Computed values

PBEsol predicts that TiO₂ (anatase, 8 f.u.) with Ti partially replaced by 2 Al and 2 Ta (most favorable arrangement found, C222 symmetry, no external stress) (remark: not checked against measurements) has a lowest zone-centre optical mode frequency (24-atom cell, LO–TO splitting neglected) of 65 cm-1 and a frequency of the hardest optical Γ mode in the 24-atom cell with no LO-TO correction of 847 cm-1. PBEsol gives perovskite SrTiO₃ with 1 Sr replaced by Ba in a supercell of 4 formula units ((001) film at -2% biaxial strain, space group Cmm2) (remark: not checked against measurements; for one orientation of the dopants) a lowest zone-centre optical mode frequency (20-atom cell, LO–TO splitting neglected) of 58 cm-1 and a frequency of the hardest optical Γ mode in the 20-atom cell with no LO-TO correction of 837 cm-1. PBEsol predicts that perovskite SrTiO₃:Zn,Ta (1 Zn_Ti + 2 Ta_Ti per 4 f.u.) (most favorable arrangement found, P1 symmetry, no external stress) (remark: not checked against measurements) has a lowest zone-centre optical mode frequency (20-atom cell, LO–TO splitting neglected) of 42 cm-1 and a frequency of the hardest optical Γ mode in the 20-atom cell with no LO-TO correction of 828 cm-1. PBEsol predicts that an anatase cell of 8 TiO₂ units with lanthanum replacing 1 of the titanium atoms and 1 H in the interstices (most favorable arrangement found, P1 symmetry, no external stress) (remark: not checked against measurements) has a lowest zone-centre optical mode frequency (25-atom cell, LO–TO splitting neglected) of 57 cm-1 and a frequency of the hardest optical Γ mode in the 25-atom cell with no LO-TO correction of 3288 cm-1. PBEsol gives a rutile-type TiO₂–SiO₂ superlattice with (001) interfaces (period: 5 + 1 cation planes, stress: zero, space group: C2/m) (remark: not checked against measurements) a lowest zone-centre optical mode frequency (36-atom cell, LO–TO splitting neglected) of 73 cm-1 and a frequency of the hardest optical Γ mode in the 36-atom cell with no LO-TO correction of 812 cm-1. PBEsol predicts that perovskite BaTiO₃ with 7 Ti replaced by Sn in a supercell of 8 formula units (one quasi-random cell, stress-free, space group Pm-3m) (remark: not checked against measurements; its symmetry isn't settled) has a lowest zone-centre optical mode frequency (40-atom cell, LO–TO splitting neglected) of 15 cm-1 and a frequency of the hardest optical Γ mode in the 40-atom cell with no LO-TO correction of 751 cm-1. PBEsol predicts that TiO₂ (anatase, 8 f.u.) with Ti partially replaced by 1 La and 1 P (most favorable arrangement found, P1 symmetry, no external stress) (remark: not checked against measurements; the anatase cell is probably only metastable; the anatase cell is partly reconstructed) has a lowest zone-centre optical mode frequency (24-atom cell, LO–TO splitting neglected) of 56 cm-1 and a frequency of the hardest optical Γ mode in the 24-atom cell with no LO-TO correction of 1070 cm-1. PBEsol predicts that rutile TiO₂ with 4 F_O and 1 V_Ti per 8-f.u. cell (lowest-energy configuration found, relaxed to zero stress, space group C2/m) (remark: not checked against measurements) has a lowest zone-centre optical mode frequency (23-atom cell, LO–TO splitting neglected) of 63 cm-1 and a frequency of the hardest optical Γ mode in the 23-atom cell with no LO-TO correction of 826 cm-1. PBEsol gives rutile TiO2 with 2 Al for Ti and 1 O vacancy in 16 formula units (lowest arrangement found, (101) film at -2% biaxial strain, space group P1) (remark: not checked against measurements; the rutile cell can't hold a distortion that may lower it; for one orientation of the dopants) a lowest zone-centre optical mode frequency (47-atom cell, LO–TO splitting neglected) of 42 cm-1 and a frequency of the hardest optical Γ mode in the 47-atom cell with no LO-TO correction of 901 cm-1. PBEsol gives SrSnO₃ crystallized in a perovskite lattice ((110)-oriented film under +2% biaxial strain, Pnma phase) (remark: not checked against measurements) a lowest zone-centre optical mode frequency (20-atom cell, LO–TO splitting neglected) of 97 cm-1 and a frequency of the hardest optical Γ mode in the 20-atom cell with no LO-TO correction of 684 cm-1. PBEsol predicts that Sr₅Ti₄O₁₃ (Ruddlesden-Popper) (stress-free, space group Ccc2) (remark: not checked against measurements) has a lowest zone-centre optical mode frequency (44-atom cell, LO–TO splitting neglected) of 27 cm-1 and a frequency of the hardest optical Γ mode in the 44-atom cell with no LO-TO correction of 817 cm-1. PBEsol predicts that perovskite SrTiO₃ with 4 Sr replaced by Ca in a supercell of 8 formula units (one quasi-random cell, (001) film at +1% biaxial strain, space group Pm) (remark: not checked against measurements; for one orientation of the dopants) has a lowest zone-centre optical mode frequency (40-atom cell, LO–TO splitting neglected) of 36 cm-1 and a frequency of the hardest optical Γ mode in the 40-atom cell with no LO-TO correction of 809 cm-1. PBEsol gives an anatase TiO₂ supercell of 8 formula units with 2 Ti replaced by Gd and 1 O vacancy (most favorable arrangement found, P1 symmetry, no external stress) (remark: not checked against measurements; the anatase cell is probably only metastable; the anatase cell is partly reconstructed) a lowest zone-centre optical mode frequency (23-atom cell, LO–TO splitting neglected) of 60 cm-1 and a frequency of the hardest optical Γ mode in the 23-atom cell with no LO-TO correction of 888 cm-1. PBEsol gives a (110)-oriented SrTiO₃/BaZrO₃ perovskite superlattice (3 and 1 cation planes in turn, stress-free, space group Pmc21) (remark: not checked against measurements; its symmetry isn't settled) a lowest zone-centre optical mode frequency (40-atom cell, LO–TO splitting neglected) of 23 cm-1 and a frequency of the hardest optical Γ mode in the 40-atom cell with no LO-TO correction of 828 cm-1. PBEsol gives perovskite SrTiO₃ with 6 Ti replaced by Hf in a supercell of 8 formula units (single stress-free SQS cell, P21) (remark: not checked against measurements) a lowest zone-centre optical mode frequency (40-atom cell, LO–TO splitting neglected) of 64 cm-1 and a frequency of the hardest optical Γ mode in the 40-atom cell with no LO-TO correction of 822 cm-1. PBEsol predicts that an anatase TiO₂ supercell of 12 formula units with 2 Ti replaced by Dy and 1 O vacancy (most favorable arrangement found, P1 symmetry, no external stress) (remark: not checked against measurements; the anatase cell is partly reconstructed) has a lowest zone-centre optical mode frequency (35-atom cell, LO–TO splitting neglected) of 76 cm-1 and a frequency of the hardest optical Γ mode in the 35-atom cell with no LO-TO correction of 872 cm-1. PBEsol gives a NaCl-type MgO–BeO superlattice with (110) orientation (layer thicknesses of 2 and 2 cation planes, stress-free P1 structure) (remark: not checked against measurements; the rock-salt cell is probably only metastable) a lowest zone-centre optical mode frequency (16-atom cell, LO–TO splitting neglected) of 200 cm-1 and a frequency of the hardest optical Γ mode in the 16-atom cell with no LO-TO correction of 1006 cm-1. PBEsol gives perovskite BaTiO₃:Ga,Nb (1 Ga_Ti + 1 Nb_Ti per 8 f.u.) (lowest-energy configuration found, relaxed to zero stress, space group Cm) (remark: not checked against measurements) a lowest zone-centre optical mode frequency (40-atom cell, LO–TO splitting neglected) of 97 cm-1 and a frequency of the hardest optical Γ mode in the 40-atom cell with no LO-TO correction of 787 cm-1. PBEsol gives La/Sc co-doped SrTiO₃ perovskite (1 La replacing Sr and 1 Sc replacing Ti per 8 f.u.) (one quasi-random cell, stress-free, space group R3) (remark: not checked against measurements) a lowest zone-centre optical mode frequency (40-atom cell, LO–TO splitting neglected) of 35 cm-1 and a frequency of the hardest optical Γ mode in the 40-atom cell with no LO-TO correction of 806 cm-1. PBEsol gives TiO₂ (rutile, 16 f.u.) with Ga-for-Ti substitution (×3) and interstitial Ga (×1) (most favorable arrangement found, P1 symmetry, no external stress) (remark: not checked against measurements; the rutile cell can't hold a distortion that may lower it) a lowest zone-centre optical mode frequency (49-atom cell, LO–TO splitting neglected) of 88 cm-1 and a frequency of the hardest optical Γ mode in the 49-atom cell with no LO-TO correction of 819 cm-1. PBEsol predicts that rutile TiO₂ with 2 Al_Ti and 1 V_O per 8-f.u. cell (pseudomorphic (001) film on RuO₂, lowest-energy arrangement identified, monoclinic Cm) (remark: not checked against measurements) has a lowest zone-centre optical mode frequency (23-atom cell, LO–TO splitting neglected) of 86 cm-1 and a frequency of the hardest optical Γ mode in the 23-atom cell with no LO-TO correction of 862 cm-1. PBEsol predicts that Ruddlesden-Popper Sr2TiO4 with 1 Hf for Ti in 4 formula units (stress-free, space group P4/m) (remark: not checked against measurements) has a lowest zone-centre optical mode frequency (28-atom cell, LO–TO splitting neglected) of 45 cm-1 and a frequency of the hardest optical Γ mode in the 28-atom cell with no LO-TO correction of 852 cm-1. PBEsol gives Y/Al co-doped SrTiO₃ perovskite (2 Y replacing Sr and 2 Al replacing Ti per 8 f.u.) (single stress-free SQS cell, P1) (remark: not checked against measurements) a lowest zone-centre optical mode frequency (40-atom cell, LO–TO splitting neglected) of 69 cm-1 and a frequency of the hardest optical Γ mode in the 40-atom cell with no LO-TO correction of 804 cm-1. PBEsol predicts that rutile TiO₂ with 2 Y_Ti and 1 V_O per 8-f.u. cell (min-energy config. found, (110) film, +2% biaxial strain, SG Imm2) (remark: not checked against measurements; for one orientation of the dopants) has a lowest zone-centre optical mode frequency (23-atom cell, LO–TO splitting neglected) of 63 cm-1 and a frequency of the hardest optical Γ mode in the 23-atom cell with no LO-TO correction of 793 cm-1.